According to r2SCAN on r2SCAN+rVV10 geometries, reacted SiH3(NEt2) (split into C4H11NSi (on Mo) and 2 × H (on Mo)) on clean Mo(110) surface (adsorption density 0.89 nm⁻²) (remark: other products may be lower) has a work function with the adsorbate of 3.68 eV.
At the r2SCAN on r2SCAN+rVV10 geometries level, intact adsorbed SiH3Cl on clean C54-TiSi2(001) (adsorption density 0.64 nm⁻²) (remark: the thin slab distorts; the surface is metastable, as it has a lower form; at best metastable, as a reacted form is lower) shows a work function with the adsorbate of 4.36 eV.
At the r2SCAN on r2SCAN+rVV10 geometries level, reacted MoO2Cl2 (split into ClMo (on Ta), 2 × O (on Ta) and Cl (on Ta)) on bare θ-TaN(0001), ending in Ta (adsorption density 1.12 nm⁻²) (remark: the surface is metastable, as it has a lower form; other products may be lower) shows a work function with the adsorbate of 4.12 eV.
According to r2SCAN on r2SCAN+rVV10 geometries, intact adsorbed SiH3(NiPr2) on clean Rh(111) surface (adsorption density 1.01 nm⁻²) (remark: at best metastable, as a reacted form is lower) has a work function with the adsorbate of 4.66 eV.